First-principles data

Calculations on RuHf₂N₃ (Immm, orthorhombic) with PET-MAD-S 1.6 (machine-learned potential) yield a V/N of 11.0 A^3/atom. With r2SCAN, we obtain for TlKTeSe₄ (Cm, monoclinic) (+0.8% (001) biaxial strain) an E_strained − E_unstrained of 0.474 meV per atom and a direction-averaged in-plane stress σip (positive for tension) of 0.302 GPa.